DFT results

1. NaTl-type LiZn (space group Fd-3m), Cd substituting for Zn, 1 in 16: PBEsol density of electronic states g(E) within roughly 0.4 eV on either side of the Fermi level 0.315 states/eV per atom
2. rhombohedral lithium aluminide (LiAl) (space group R-3m), +2% biaxial strain in the (111) plane: PBE density of electronic states g(E) within roughly 0.4 eV on either side of the Fermi level 0.187 states/eV per atom
3. orthorhombic La2ThIr3Cd3 (space group Amm2): r2SCAN density of electronic states g(E) within roughly 0.4 eV on either side of the Fermi level 0.558 states/eV per atom, ΔH_mix relative to ThIrCd (P-62m) and LaIrCd (P-62m) -14.66 meV atom⁻¹
4. Ga4N2PAs (space group P3m1): PBEsol density of electronic states g(E) within roughly 0.4 eV on either side of the Fermi level 0.078 states/eV per atom
5. Si4Ge3C (space group P3m1): r2SCAN density of electronic states g(E) within roughly 0.4 eV on either side of the Fermi level 0.081 states/eV per atom, ΔH_mix relative to SiC (P63mc) and SiGe (P63mc) 351.8 meV atom⁻¹
6. orthorhombic Hf2ZrTiN4 (space group Pmmm), point defect Cl_N (next to 4 Hf and 2 Ti), on 1 of 16 sublattice sites: PBEsol density of electronic states g(E) within roughly 0.4 eV on either side of the Fermi level 0.347 states/eV per atom
7. trigonal WTi3N4 (space group P-3m1), neutral point defect V_Ti (site 2 of 2), 32 atoms/cell: r2SCAN density of electronic states g(E) within roughly 0.4 eV on either side of the Fermi level 0.386 states/eV per atom
8. orthorhombic TiCu (space group Amm2), point defect Zr_Ti (site 3 of 3), 16.7% Zr doping: LDA density of electronic states g(E) within roughly 0.4 eV on either side of the Fermi level 0.990 states/eV per atom
9. iron(II) iodide (FeI2), point defect Ga_Fe in a sheet, +0.5% in-plane biaxial strain, 25% Ga doping: PBEsol (remark: not the ground state; doubtful: the average over energy may be far from the value at the Fermi level itself, and can even change the other way) density of electronic states g(E) within roughly 0.4 eV on either side of the Fermi level 0.847 states/eV per atom
10. hexagonal YSc3B8 (space group P6/mmm): LDA density of electronic states g(E) within roughly 0.4 eV on either side of the Fermi level 0.319 states/eV per atom
11. orthorhombic TiNbSi4 (space group Amm2): r2SCAN density of electronic states g(E) within roughly 0.4 eV on either side of the Fermi level 0.372 states/eV per atom
12. HfZrTiSe6 (space group P3m1), neutral Se vacancy (site 6 of 6), 36-atom cell: PBE+D3(BJ) (remark: doubtful: the average over energy may be far from the value at the Fermi level itself, and can even change the other way) density of electronic states g(E) within roughly 0.4 eV on either side of the Fermi level 0.326 states/eV per atom
13. monoclinic TaNb5W6 (space group Cm): revPBE density of electronic states g(E) within roughly 0.4 eV on either side of the Fermi level 0.686 states/eV per atom
14. hexagonal ZrNbN2 (space group P-6m2), point defect S_N, on 1 of 18 sublattice sites: AM05 density of electronic states g(E) within roughly 0.4 eV on either side of the Fermi level 0.395 states/eV per atom
15. fluorite-type Al2Cu (space group Fm-3m), point defect Zn_Al, on 1 of 16 sublattice sites: LDA density of electronic states g(E) within roughly 0.4 eV on either side of the Fermi level 0.279 states/eV per atom
16. monoclinic IrRh2Al3 (space group C2/m): PBE (remark: doubtful) density of electronic states g(E) within roughly 0.4 eV on either side of the Fermi level 0.270 states/eV per atom
17. monoclinic AgCuAl2 (space group P2/m), neutral point defect V_Cu, 32 atoms/cell: PBEsol density of electronic states g(E) within roughly 0.4 eV on either side of the Fermi level 0.352 states/eV per atom
18. trigonal AgAl (space group P3m1), point defect Pb_Ag (site 1 of 4), on 1 of 16 sublattice sites: r2SCAN density of electronic states g(E) within roughly 0.4 eV on either side of the Fermi level 0.330 states/eV per atom
19. hexagonal TaMo2CrN4 (space group P-6m2), neutral point defect V_Cr, 32 atoms/cell: LDA density of electronic states g(E) within roughly 0.4 eV on either side of the Fermi level 0.395 states/eV per atom
20. NbW2MoS8 (space group P3m1), neutral S vacancy (site 7 of 8), 36-atom cell: vdW-DF-cx density of electronic states g(E) within roughly 0.4 eV on either side of the Fermi level 0.252 states/eV per atom
21. delta-titanium nitride, neutral point defect O_i, 32 atoms/cell: PBEsol density of electronic states g(E) within roughly 0.4 eV on either side of the Fermi level 0.414 states/eV per atom
22. hexagonal MoSiC2 (space group P63mc), neutral point defect V_C (next to 3 Mo and 1 Si), 32 atoms/cell: PBEsol density of electronic states g(E) within roughly 0.4 eV on either side of the Fermi level 0.478 states/eV per atom
23. Pt6ZnAl (space group P4/mmm): PBEsol density of electronic states g(E) within roughly 0.4 eV on either side of the Fermi level 0.678 states/eV per atom
24. C15 CaAl2, neutral point defect Al_Ca, 24 atoms/cell: r2SCAN density of electronic states g(E) within roughly 0.4 eV on either side of the Fermi level 0.465 states/eV per atom
25. δ-tungsten mononitride, point defect O_N, +0.8% equibiaxial strain parallel to (0001), O doping level 12.5%: LDA density of electronic states g(E) within roughly 0.4 eV on either side of the Fermi level 0.486 states/eV per atom
26. orthorhombic BaCu3O4 (space group Cmmm), neutral point defect V_Cu (site 1 of 2), 32 atoms/cell: LDA density of electronic states g(E) within roughly 0.4 eV on either side of the Fermi level 0.344 states/eV per atom
27. hexagonal NbWAlC (space group P-6m2): PBE density of electronic states g(E) within roughly 0.4 eV on either side of the Fermi level 0.457 states/eV per atom
28. trigonal Si2GeSn (space group P3m1), point defect Bi_Sn, 25% Bi doping: PBEsol density of electronic states g(E) within roughly 0.4 eV on either side of the Fermi level 0.218 states/eV per atom
29. WFe2B3 (space group Amm2), neutral B vacancy (site 2 of 4), 36-atom cell: PBE density of electronic states g(E) within roughly 0.4 eV on either side of the Fermi level 0.616 states/eV per atom, spin polarization P close to the Fermi level -26.01 %, total magnetic moment per cell 18.6 μ_B, largest atomic spin magnetic moment 1.676 μ_B
30. tetragonal TaTiCN (space group P4/mmm), neutral point defect V_Ta, 32 atoms/cell: PBE density of electronic states g(E) within roughly 0.4 eV on either side of the Fermi level 0.348 states/eV per atom
31. orthorhombic W2GeSi3 (space group Cmmm), neutral point defect H_i, 24 atoms/cell: r2SCAN+D3(BJ)+SOC density of electronic states g(E) within roughly 0.4 eV on either side of the Fermi level 0.147 states/eV per atom
32. Mg2AgAu (space group P4/mmm): LDA density of electronic states g(E) within roughly 0.4 eV on either side of the Fermi level 0.279 states/eV per atom